Calculated properties

When Y4AsBiSb2 (Cmmm) is calculated with PET-MAD-S 1.6 (machine-learned potential), the Hill-averaged shear modulus GH is 36.68 GPa, the Hill-averaged Young's modulus is 90.72 GPa, the maximum phonon frequency at Γ (simulation cell) is 170.8 1/cm, the formation energy referenced to the Cmmm phases of Y4AsSb3 and Y4AsBi3 is 0.327 meV atom⁻¹, the Poisson's ratio (Voigt–Reuss–Hill average) is 0.237 and the speed of sound (longitudinal, polycrystalline) is 4.093 km/s. When CdHg2Se3 (Cmc21) is calculated with DFT-PBEsol, the Hill-averaged shear modulus GH is 14.04 GPa, the Hill-averaged Young's modulus is 38.59 GPa, the maximum phonon frequency at Γ (simulation cell) is 187.0 1/cm, the Poisson's ratio (Voigt–Reuss–Hill average) is 0.374, the speed of sound (longitudinal, polycrystalline) is 3.105 km/s and the aggregate shear-wave velocity VS is 1.391 km/s. When ZnSiN2 (R-3m) is calculated with PET-OMat-S+D3(BJ) (machine-learned potential), the Hill-averaged shear modulus GH is 94.04 GPa, the Hill-averaged Young's modulus is 251.5 GPa, the second-order elastic constant C11 is 512.9 GPa, the second-order elastic constant C12 is 144.4 GPa, the second-order elastic constant C13 is 132.8 GPa and the second-order elastic constant C33 is 476.3 GPa. When Al1 Rh2 W1 (P4/mmm, No. 123) is calculated with PET-OMAD-S (machine-learned potential), the Hill-averaged shear modulus GH is 129.0 GPa, the Hill-averaged Young's modulus is 327.9 GPa, the second-order elastic constant C11 is 433.9 GPa, the second-order elastic constant C12 is 118.3 GPa, the second-order elastic constant C13 is 175.4 GPa and the second-order elastic constant C33 is 338.6 GPa. We ran PET-OMAD-S (machine-learned potential) on Sn1 Ti6 Zn1 (Pm-3, No. 200) and found that its Hill-averaged shear modulus GH is 50.11 GPa, its Hill-averaged Young's modulus is 130.5 GPa, its second-order elastic constant C11 is 195.7 GPa, its second-order elastic constant C12 is 66.66 GPa, its second-order elastic constant C44 is 42.29 GPa and its Poisson's ratio (Voigt–Reuss–Hill average) is 0.302. We ran MACE-MPA-0 (machine-learned potential) on Cu2CdPbTe4 (I-42m) and found that its Hill-averaged shear modulus GH is 9.64 GPa, its Hill-averaged Young's modulus is 26.55 GPa, its second-order elastic constant C11 is 45.51 GPa, its second-order elastic constant C12 is 32.74 GPa, its second-order elastic constant C13 is 31.21 GPa and its second-order elastic constant C33 is 44.25 GPa. When half-Heusler HfIrSb (F-43m) is calculated with PET-OMAD-S (machine-learned potential), the Hill-averaged shear modulus GH is 54.70 GPa, the Hill-averaged Young's modulus is 147.6 GPa, the second-order elastic constant C11 is 225.1 GPa, the second-order elastic constant C12 is 132.3 GPa, the second-order elastic constant C44 is 61.04 GPa and the Poisson's ratio (Voigt–Reuss–Hill average) is 0.349. When Ca1 Mg2 Sb2 (P-3m1, No. 164) (at 8 GPa) is calculated with DFT-PBEsol, the Hill-averaged shear modulus GH is 34.65 GPa, the Hill-averaged Young's modulus is 89.78 GPa, the second-order elastic constant C11 is 121.4 GPa, the second-order elastic constant C12 is 57.01 GPa and the second-order elastic constant C13 is 50.86 GPa. When Ge4SSe2Te (C2/m) is calculated with PET-OMAD-S (machine-learned potential), the Hill-averaged shear modulus GH is 32.78 GPa, the Hill-averaged Young's modulus is 83.61 GPa, the Poisson's ratio (Voigt–Reuss–Hill average) is 0.275, the speed of sound (longitudinal, polycrystalline) is 4.283 km/s, the aggregate shear-wave velocity VS is 2.385 km/s and the ΘD (elastic) is 282.6 K. We ran SevenNet-l3i5 (machine-learned potential) on TaMoW3 (I4mm) and found that its Hill-averaged shear modulus GH is 68.92 GPa, its Hill-averaged Young's modulus is 191.0 GPa, its second-order elastic constant C11 is 373.0 GPa, its second-order elastic constant C12 is 231.3 GPa, its second-order elastic constant C13 is 233.4 GPa and its second-order elastic constant C33 is 364.5 GPa. We ran DFT-HSE06 on In2AlNAs2 (I-4m2) and found that its Hill-averaged shear modulus GH is 40.07 GPa, its Hill-averaged Young's modulus is 103.6 GPa, its second-order elastic constant C11 is 150.3 GPa, its second-order elastic constant C12 is 38.09 GPa, its second-order elastic constant C13 is 64.98 GPa and its second-order elastic constant C33 is 113.2 GPa. When CsMg2Cd2As3 (Pmmm) is calculated with PET-OMAD-S+D3(BJ) (machine-learned potential), the Hill-averaged shear modulus GH is 22.67 GPa, the Hill-averaged Young's modulus is 55.65 GPa, the Poisson's ratio (Voigt–Reuss–Hill average) is 0.227, the speed of sound (longitudinal, polycrystalline) is 3.480 km/s, the aggregate shear-wave velocity VS is 2.068 km/s and the ΘD (elastic) is 234.1 K. We ran PET-MAD-S 1.6 (machine-learned potential) on ZrMoGe2Sb2 (P4mm) and found that its Hill-averaged shear modulus GH is 74.35 GPa, its Hill-averaged Young's modulus is 180.5 GPa, its second-order elastic constant C11 is 159.8 GPa, its second-order elastic constant C12 is 84.94 GPa, its second-order elastic constant C13 is 57.47 GPa and its second-order elastic constant C33 is 231.6 GPa. We ran SevenNet-l3i5 (machine-learned potential) on Ag1 Rb1 Te1 (P63/mmc, No. 194) and found that its Hill-averaged shear modulus GH is 11.71 GPa, its Hill-averaged Young's modulus is 29.79 GPa, its second-order elastic constant C11 is 55.50 GPa, its second-order elastic constant C12 is 24.33 GPa, its second-order elastic constant C13 is 9.52 GPa and its second-order elastic constant C33 is 23.36 GPa. When Ag4LaY (F-43m) is calculated with PET-OMAD-S (machine-learned potential), the Hill-averaged shear modulus GH is 16.93 GPa, the Hill-averaged Young's modulus is 47.08 GPa, the second-order elastic constant C11 is 90.06 GPa, the second-order elastic constant C12 is 62.43 GPa, the second-order elastic constant C44 is 19.39 GPa and the Poisson's ratio (Voigt–Reuss–Hill average) is 0.391. We ran PET-OMat-S (machine-learned potential) on P2 Se1 Y3 (Immm, No. 71) and found that its Hill-averaged shear modulus GH is 54.19 GPa, its Hill-averaged Young's modulus is 133.2 GPa, its Poisson's ratio (Voigt–Reuss–Hill average) is 0.229, its speed of sound (longitudinal, polycrystalline) is 5.628 km/s, its aggregate shear-wave velocity VS is 3.336 km/s and its ΘD (elastic) is 385.8 K.